{"compound": "2×1-reconstructed diamond(001) surface, otherwise fully H-terminated", "system": "reaction PH3(g) → PH2* + H* (dissociative adsorption) at the two atoms of one dimer (bare C and bare C), 1.01 nm² simulation cell", "method": "r²SCAN+rVV10", "Bader charge of the reacting P atom at the transition state [e]": 1.01, "Bader charge of the reacting H atom at the transition state [e]": -0.02}
{"compound": "adsorbate-free InP(110)", "system": "etch step *InCl2 + Cl2(g) → *InCl2-Cl + Cl (on 1 P), where Cl is shared with In (Cl2 splitting its Cl-Cl bond; once the site has reacted with 2 Cl2), in-plane supercell area: 1.47 nm2", "method": "r²SCAN+rVV10", "remark": "the reference surface relaxed to a lower form; the saddle covers only a later part of the step", "Bader charge of the reacting P atom at the transition state [e]": -0.18, "Bader charge of the reacting In atom at the transition state [e]": 1.46}